First-principles data

Task: estimate the HSE06 ΔSCF on r2SCAN+rVV10 geometries result for a C atom (in C2H4; bonded to 2 H and C, and to Si of the surface) of reacted C2H4 (inserted into a surface Si-O bond) on amorphous SiO2 with a surface OH density of 4.1 nm⁻² (coverage 0.69 × 10¹⁴ cm⁻²) (remark: its lab check passed, but had no case like this; one small patch, and a learned potential made the glass; the surface is metastable, as it has a lower form; other products may be lower).
Answer: BE(C 1s) relative to E_vac of the surface prior to adsorption (single-line experimental calibration) 290.48 eV